First-principles data

- HCOOH adsorbed on Ru(0001) precovered with hexafluoroacetylacetonate at 1.3 per nm², 1.59 nm² cell, hfac: hexafluoroacetylacetonate: optB88-vdW//rev-vdW-DF2 (remark: the same calculation in rev-vdW-DF2 missed its lab check on clean surfaces; an adsorbed state may be short-lived; the clean surface's cell may differ in width) change in adsorption energy relative to the clean surface (positive = weaker binding) -0.36 eV
- CH3CH2OH adsorbed on the MeCp-precovered Ir(111) surface (1.9 MeCp/nm²), 1.61 nm² cell: optB88-vdW//rev-vdW-DF2 (remark: the same calculation in rev-vdW-DF2 missed its lab check on clean surfaces; the clean surface's cell may differ in width; it binds differently on the clean surface) change in adsorption energy relative to the clean surface (positive = weaker binding) 0.10 eV